Sr2CuO3 in Immm, Nb substituting for Cu, 1 in 5 by r2SCAN meta-GGA → unit-cell edge length a 3.541 Å, length of lattice vector b 3.960 Å, c 12.78 Å, avg. dopant–NN distance (4 neighbors) 1.950 Å, lattice volume change on a per-atom basis 3.186 %
Ga<sub>7</sub>P<sub>3</sub>As<sub>2</sub>Sb<sub>2</sub> in Cm, substitutional carbon impurity at the phosphorus site (site 1 of 3), 1 out of 9 by r2SCAN meta-GGA → unit-cell edge length a 6.900 Å, length of lattice vector b 3.979 Å, c 23.29 Å, avg. dopant–NN distance (4 neighbors) 2.064 Å, lattice volume change on a per-atom basis -2.550 %
Hf2ZrS4Se2 in P3m1, Te substituting for Se (next to 3 Hf), 1 in 8 by r2SCAN+D3(BJ) → unit-cell edge length a 3.691 Å, c 18.09 Å, avg. dopant–NN distance (3 neighbors) 2.865 Å, lattice volume change on a per-atom basis 1.252 %
Ta3Nb2V2N7 in P3m1, Sn substituting for Nb (site 1 of 2), 25% Sn by r2SCAN meta-GGA (remark: doubtful: the cells may differ in a second way, such as a distortion that only some of them made, so their differences needn't come from the stated change) → unit-cell edge length a 2.909 Å, c 20.18 Å, avg. dopant–NN distance (6 neighbors) 2.665 Å, lattice volume change on a per-atom basis 3.401 %
chalcopyrite AlCuSe<sub>2</sub> in I-42d, substitutional titanium impurity at the copper site, 1 out of 10 by r2SCAN meta-GGA → unit-cell edge length a 5.633 Å, c 11.07 Å, avg. dopant–NN distance (4 neighbors) 2.577 Å, lattice volume change on a per-atom basis 1.633 %
Ti2GaC MAX phase in P63/mmc, P substituting for C, 1 in 8 by r2SCAN meta-GGA → unit-cell edge length a 3.111 Å, c 13.35 Å, avg. dopant–NN distance (6 neighbors) 2.280 Å, lattice volume change on a per-atom basis 2.772 %
Al<sub>3</sub>CuCo in R3m, substitutional gallium impurity at the aluminum site (next to 3 Co), 1 out of 21 by DFT (PBEsol) → unit-cell edge length a 2.729 Å, c 31.64 Å, avg. dopant–NN distance (3 neighbors) 2.431 Å, lattice volume change on a per-atom basis 0.078 %
ordered ZnS<sub>0.625</sub>Se<sub>0.375</sub> in Pmm2, substitutional bromine impurity at the selenium site (site 2 of 2), 1 out of 6 by r2SCAN meta-GGA → unit-cell edge length a 3.901 Å, length of lattice vector b 15.75 Å, c 5.512 Å, avg. dopant–NN distance (4 neighbors) 2.651 Å, lattice volume change on a per-atom basis 2.243 %
Ga<sub>9</sub>Zn<sub>3</sub>Sr in P-1 by DFT (PBEsol) → unit-cell edge length a 5.082 Å, length of lattice vector b 6.709 Å, c 7.903 Å
NaMo6Se8 in R-3, S substituting for Se (next to 4 Mo), 1 in 16 by r2SCAN meta-GGA → unit-cell edge length a 9.676 Å, c 11.70 Å, avg. dopant–NN distance (4 neighbors) 2.510 Å, lattice volume change on a per-atom basis -0.315 %
V<sub>2</sub>NbC in Cmcm, substitutional tungsten impurity at the vanadium site, 1 out of 12 by r2SCAN meta-GGA → unit-cell edge length a 3.095 Å, length of lattice vector b 8.919 Å, c 6.950 Å, avg. dopant–NN distance (5 neighbors) 2.346 Å, lattice volume change on a per-atom basis 1.264 %
Ga<sub>2</sub>Ti<sub>3</sub>O in P4<sub>1</sub>32, substitutional aluminum impurity at the gallium site, 1 out of 8 by r2SCAN meta-GGA → unit-cell edge length a 6.829 Å, avg. dopant–NN distance (12 neighbors) 2.770 Å, lattice volume change on a per-atom basis 0.267 %